Calculations on an O vacancy with 2 N in place of 2 O beside it near the interface of amorphous HfO2 on amorphous InGaZn4O7 (in the amorphous InGaZn4O7, 0.6 Å away from interface 1) with r2SCAN (remark: one site in one model; one charge is only metastable; the glass itself may hold the carrier; the defect moves or rebonds away from this site; a nearby site is lower; a lower state of another sort isn't counted; includes a wider rearrangement of the stack; an unsure charge correction; the same calculation in HSE06 missed its lab check) yield a transition level above valence band of amorphous InGaZn4O7 (+6/+5) of 2.22 eV.

Calculations on C interstitial near the amorphous Al2O3/amorphous InGaZn4O7 interface (5.7 Å into the amorphous InGaZn4O7 from interface 2, bonded to 3 O at charge +4, bonded to 1 In + 2 O at charge +2) with TASK (remark: one site in one model; one charge is only metastable; includes a wider rearrangement of the stack; not converged with the cell's size; an unsure charge correction; its depth differs with its charge; the same calculation in HSE06 missed its lab check) yield a transition level above valence band of amorphous InGaZn4O7 (+4/+3) of 3.50 eV.